SbBPAs (space group Pmm2) was studied in LDA, where its DOS near E$_{F}$ (about ±0.2 eV) equals 0.211 states/eV per atom and its ⟨v$_{F}$⟩ equals 7.573 10⁵ m/s.
CdSn4Te5 (space group I4/mmm) was studied in PBEsol (remark: without LO-TO splitting), where its ω$_{max}$(Γ) equals 122 1/cm.
Cu$_{2}$ZnPbO$_{4}$ (space group C2/m) (in the unit cell of Cu$_{2}$ZnSnO$_{4}$) was studied in r²SCAN-L, where its DOS near E$_{F}$ (about ±0.2 eV) equals 0.270 states/eV per atom.
In4BiSb3 (space group I4mm) was studied in r2SCAN, where its lowest zone-centre optic mode frequency (negative when imaginary) equals 33.08 1/cm.